According to HSE06, delafossite AgGaO2 (R-3m, No. 166) has a calculated widest gap near the Fermi level of 2.035 eV and a calculated gap between filled and empty levels of 2.035 eV. In the lab, it shows a band gap of 2.38 eV (α, delafossite).

According to HSE06, Br substituting for S (site 2 of 4) in Ag2CdSnS4 (Pm) (1 in 16) has a calculated widest gap near the Fermi level of 1.603 eV and a calculated gap between filled and empty levels of 0.000 eV.

According to HSE06, Cl2Li (P-1, No. 2) has a calculated widest gap near the Fermi level of 4.253 eV and a calculated gap between filled and empty levels of 4.253 eV.

At the mBJ level, the point defect P_i⁰ in GaIn2P3 (P21, No. 4) (24-atom host supercell) shows a calculated widest gap near the Fermi level of 0.220 eV and a calculated gap between filled and empty levels of 0.000 eV.

At the r2SCAN+rVV10 level, the point defect V_S⁰ (next to 3 Be and 1 Zn) in Be2S3Se2Zn3 (R3m, No. 160) (40-atom host supercell) shows a calculated widest gap near the Fermi level of 1.786 eV and a calculated gap between filled and empty levels of 1.786 eV.

At the DD-r2SCANH level, Cd2S3Se3Zn4 (Pm, No. 6) shows a calculated widest gap near the Fermi level of 2.630 eV and a calculated gap between filled and empty levels of 2.630 eV.

At the r²SCAN level, the point defect Se_S in a sheet of S2Zr (Se doping level: 3.12%) shows a calculated widest gap near the Fermi level of 1.537 eV and a calculated gap between filled and empty levels of 1.537 eV.

At the r2SCAN+rVV10 level, Fe substituting for Si in chalcopyrite ZnSiP2 (I-42d) (1 in 8) shows a calculated widest gap near the Fermi level of 0.509 eV and a calculated gap between filled and empty levels of 0.509 eV. When undoped ZnSiP2 (I-42d) is measured, the band gap is 2.14 eV (124 K, pseudodirect or indirect, weak, E perpendicular to c, possibly defect-related, absorption).